Sr2Rh4Bi3 (Cmce)
functional: DFT-r2SCAN
volume: 22 Å³/atom

monoclinic K2 Na2 O4 Th1 (C2/m, no. 12)
functional: DFT-r2SCAN
volume: 19 Å³/atom

triclinic Fe1 Ga3 La4 O12 (P-1, no. 2)
functional: r2SCAN+U
volume: 12 Å³/atom

C14H16FN5O3 (P-1)
functional: r2SCAN+rVV10
volume: 9 Å³/atom

Fr2In4O7 (P-31m)
functional: DFT-r2SCAN
volume: 17 Å³/atom

La5ScSe6 (C2/m)
functional: r2SCAN+rVV10
volume: 27 Å³/atom

monoclinic Ba1 Eu1 S4 Si1 (P21/m, no. 11)
functional: r2SCAN+rVV10
volume: 25 Å³/atom

orthorhombic As2 Ca3 Pd1 (Pnma, no. 62)
functional: DFT-r2SCAN
volume: 24 Å³/atom